| crystal | space group | theory | result |
|---|---|---|---|
| MgIr$_{4}$Ga$_{3}$ | P4/mmm, tetragonal | r2SCAN | C$_{11}$ 381 GPa; C$_{12}$ 150 GPa; C$_{13}$ 157 GPa; C$_{33}$ 357 GPa; C$_{44}$ 113 GPa; C$_{66}$ 106 GPa |
| CaCu$_{4}$Al$_{8}$ | I4/mmm, tetragonal | r2SCAN | C$_{11}$ 201 GPa; C$_{12}$ 60.5 GPa; C$_{13}$ 52.9 GPa; C$_{33}$ 212 GPa; C$_{44}$ 71.9 GPa; C$_{66}$ 78.6 GPa |
| Sc3Ag4Al4 | Immm | r2SCAN | C$_{44}$ 60.6 GPa; C$_{55}$ 53.4 GPa; C$_{66}$ 57.3 GPa |
| Ru$_{2}$Rh$_{3}$ | C2/m, monoclinic | r2SCAN | C$_{46}$ 1.0 GPa |
| Mg5Al | P1 | r2SCAN | C$_{45}$ -0.6 GPa; C$_{46}$ -0.5 GPa; C$_{56}$ -0.2 GPa |
| CsCaP$_{3}$O$_{9}$ | Pnma, orthorhombic | r2SCAN | C$_{44}$ 21.8 GPa; C$_{55}$ 31.8 GPa; C$_{66}$ 25.1 GPa |
| Sc$_{3}$As$_{2}$S | Immm, orthorhombic | r2SCAN | C$_{11}$ 179 GPa; C$_{12}$ 34.2 GPa; C$_{13}$ 71.6 GPa; C$_{22}$ 222 GPa; C$_{23}$ 33.5 GPa; C$_{33}$ 179 GPa |
| Ba$_{8}$Sr$_{2}$Ca | C2/m, monoclinic | r2SCAN | C$_{44}$ 9.3 GPa; C$_{55}$ 6.9 GPa; C$_{66}$ 5.0 GPa; C$_{15}$ -1.2 GPa; C$_{25}$ -2.7 GPa; C$_{35}$ 4.3 GPa |
| Ba$_{3}$Ca$_{2}$Au$_{4}$ | C2/m, monoclinic | r2SCAN | C$_{44}$ 9.1 GPa; C$_{55}$ 5.9 GPa; C$_{66}$ 14.3 GPa; C$_{15}$ 10.4 GPa; C$_{25}$ 4.4 GPa; C$_{35}$ 4.2 GPa |
| YbBiCl$_{6}$ | C2, monoclinic | r²SCAN+rVV10 | C$_{46}$ -0.6 GPa |
| FeC4O4·2H2O | R-3 | r²SCAN+U+rVV10 | C$_{15}$ -2.8 GPa |
| Ba$_{3}$Nb$_{16}$O$_{23}$ | Cmmm, orthorhombic | r2SCAN | C$_{44}$ 92.7 GPa; C$_{55}$ 102 GPa; C$_{66}$ 79.5 GPa |